Computed values

compound & symmetry & case & method & remark & isotropic hyperfine constant a(²⁹Si) [MHz] & ²⁹Si anisotropic hyperfine parameter b (with A∥ = a + 2b) [MHz] \\
\hline
4H-CSi & No. 186 & Nb replacing Si, 4H polytype, charge -1, spin 1, on the quasi-cubic site of Si, about C3v symmetry, nucleus: Si with 4 C at 1.84 to 1.92 Å, 2.9 Å from the atom with the most spin, mean of 3 alike & PBEsol on HSE06 geometries & the isotropic part lacks core polarization & -28.6 & -0.22 \\
diamond cubic Si & Fd-3m & interstitial Mg, charge +1, spin 1/2, about Td symmetry, nucleus: Si with 4 Si at 2.36 to 2.43 Å and 1 Mg at 2.78 Å, 2.78 Å from the atom with the most spin, mean of 6 alike & DD-PBE0 on HSE06 geometries & probably depends on the cell's size; sensitive to the k-mesh; rough, as it's sensitive to the k-mesh; the isotropic part lacks core polarization & -14.4 & 0.20 \\